Simulation summary

r2SCAN+DMFT at 600 K with no U on the anions, paramagnetic predicts that monoclinic ordered Hf0.25Ti0.75O2 in P2/c, monoclinic (double counting: following, bands: r2scan, kelvin: 600) has a DMFT long-time local moment along one axis in the paramagnetic state, maximum over sites of 0.02 Bohr magnetons and a maximum DMFT instantaneous local moment √⟨m_z²⟩ of 1.24 Bohr magnetons. r2SCAN+DMFT at 600 K, paramagnetic predicts that triclinic Ni5O4(AsO4)2 in P-1, triclinic (double counting: following, kelvin: 600) has a DMFT long-time local moment along one axis in the paramagnetic state, maximum over sites of 1.74 Bohr magnetons. PBEsol+DMFT at 600 K with no U on the anions, paramagnetic gives melilite-type Ba2CuGe2O7 (double counting: following, bands: pbesol, kelvin: 600) a DMFT long-time local moment along one axis in the paramagnetic state, maximum over sites of 0.90 Bohr magnetons and a maximum DMFT instantaneous local moment √⟨m_z²⟩ of 0.96 Bohr magnetons. r2SCAN+DMFT at 600 K with a fixed double counting, paramagnetic gives rhombohedral V3MoO6 in R3, rhombohedral (double counting: fixed, bands: r2scan, kelvin: 600) a DMFT long-time local moment along one axis in the paramagnetic state, maximum over sites of 1.90 Bohr magnetons and a maximum DMFT instantaneous local moment √⟨m_z²⟩ of 2.27 Bohr magnetons. r2SCAN+DMFT at 600 K, paramagnetic gives Cu2NiSiO5 in C2/m a DMFT long-time local moment along one axis in the paramagnetic state, maximum over sites of 1.89 Bohr magnetons. r2SCAN+DMFT at 600 K with a fixed double counting, paramagnetic gives rhombohedral Sr6Rh5O15 in R32, rhombohedral (double counting: fixed, bands: r2scan, kelvin: 600) a DMFT long-time local moment along one axis in the paramagnetic state, maximum over sites of 0.77 Bohr magnetons and a maximum DMFT instantaneous local moment √⟨m_z²⟩ of 1.42 Bohr magnetons. PBEsol+DMFT at 600 K with a fixed double counting, paramagnetic gives monoclinic GaRuO4 in P2_1/c, monoclinic (double counting: fixed, bands: pbesol, kelvin: 600) a DMFT long-time local moment along one axis in the paramagnetic state, maximum over sites of 1.54 Bohr magnetons and a maximum DMFT instantaneous local moment √⟨m_z²⟩ of 2.14 Bohr magnetons. r2SCAN+DMFT at 600 K, paramagnetic gives SrNi4O8 in R-3m (double counting: following, kelvin: 600) a DMFT long-time local moment along one axis in the paramagnetic state, maximum over sites of 1.78 Bohr magnetons. r2SCAN+DMFT at 600 K with U = 2.5 eV and J = 0.58 eV, paramagnetic predicts that orthorhombic SrTcO3 in Pnma, orthorhombic (u: 2.5, j: 0.58, double counting: following, bands: r2scan, kelvin: 600) has a DMFT long-time local moment along one axis in the paramagnetic state, maximum over sites of 2.29 Bohr magnetons and a maximum DMFT instantaneous local moment √⟨m_z²⟩ of 2.606 Bohr magnetons. r2SCAN+DMFT at 600 K, paramagnetic gives tetragonal Mg2RuO4 in P4_122, tetragonal (double counting: following, bands: r2scan, kelvin: 600) a DMFT long-time local moment along one axis in the paramagnetic state, maximum over sites of 1.72 Bohr magnetons and a maximum DMFT instantaneous local moment √⟨m_z²⟩ of 2.06 Bohr magnetons. r2SCAN+DMFT at 600 K, paramagnetic predicts that orthorhombic MnGe2Se4 in Pnma, orthorhombic (double counting: following, bands: r2scan, kelvin: 600) has a DMFT long-time local moment along one axis in the paramagnetic state, maximum over sites of 4.80 Bohr magnetons and a maximum DMFT instantaneous local moment √⟨m_z²⟩ of 4.82 Bohr magnetons.